HSE06 hybrid DFT predicts that Co8Cu (I4/mmm) (remark: doubtful: it relaxed to a cell whose proportions differ from the given one's by over 8%) has a computed band gap of 0.0 eV. r2SCAN+rVV10 gives CoNi₁₂Au₃ (No. 123) a ΔH_f of 0.1 eV/atom. r2SCAN meta-GGA gives TiV₂NiSi₂ (No. 166) a V/N of 16 A^3/atom. SCC-DFTB+LJ (tight binding) predicts that C₈H₆S₂ (No. 14) has a computed band gap of 2.6 eV.